[PBEsol] Na2LaLuS4 [C2/m], (010) surface, 6.1 Å film (remark: doubtful: it includes the strain energy of another functional's geometry): γ_surf = 0.90 J m⁻²
[PBE0@PBE] ordered Mg0.25Zn0.75S0.5Se0.5 [P3m1]: calculated VBM–CBM gap = 3.21 eV